DFT results

r²SCAN run on Sc₂RhGa₈ in #65, Ta substituting for Sc (Ta(Sc)), 1 out of 6 finished: substitution energy = 1.99 eV